Calculated properties

compound, system, theory, remark, initial-state Ga 1s core-level binding energy shift relative to the Ga average in the defect-free film [eV], initial-state Ga 1s core-level binding energy shift relative to the same atom in the defect-free structure [eV]
amorphous Ga-Zn oxide (Ga:Zn = 5:1), "Ga atom (bonded to 4 O; 3.95 Å from the defect) at an O vacancy holding one H (charge +1; as H on metal; the missing O was bonded to 3 Ga; nearest metals Ga at 1.8 Å, Ga at 1.8 Å, Ga at 2.0 Å, Zn at 2.9 Å and Ga at 3.0 Å)", r2SCAN, "not checked against measurements; a learned potential made the glass; without the cell's charged background, about 0.2 eV higher per unit of positive charge; with the core hole its sign may differ", -0.09, -0.10